Calculated properties

Compound & Space group & Theory & Remark & Calculated maximum gap around the Fermi energy [eV] & Calculated E$_{gap}$ (HOMO-LUMO) [eV] \\
\hline
GeSi$_{9}$ & Cm & r2SCAN meta-GGA & doubtful: the k-points may have missed a band edge, or a crossing of bands & 0.875 & 0.875 \\